First-principles data

Within optB88-vdW//r2SCAN+rVV10, the reaction O-H* + Ru(tmm)(CO)3 → O-Ru(CO)3(tmm·H)* (Ru(tmm)(CO)3 = tricarbonyl(trimethylenemethane)ruthenium) at a full inhibitor layer of aniline (bound by aniline + OH* → C6H6N* + H2O; 4.5 per nm²) on amorphous Al2O3 with 7.2 OH/nm² (lateral cell area: 1.11 nm²) (remark: not checked against measurements; from a constrained structure, not a true saddle; one patch of a glass that a learned potential made; the slab has a lower form) is found to have a transition-state energy referenced to the reactants at infinite separation of 8.07 eV, an activation energy from the adsorbed state of 8.68 eV and an inhibitor-induced shift in transition-state energy (inhibited minus uninhibited surface, each at its best site) of 7.68 eV.
Within r2SCAN+rVV10, the reaction O-H* + Si(nPr)(OMe)3 → O-Si(nPr)(OMe)2* + MeOH (Si(nPr)(OMe)3 = trimethoxy(propyl)silane) on hydroxylated (-111) surface of monoclinic ZrO2, with 4.5 bridging OH groups per nm² (lateral cell area: 1.33 nm²) (remark: this method missed its lab check on barriers) is found to have a transition-state energy referenced to the reactants at infinite separation of -1.72 eV.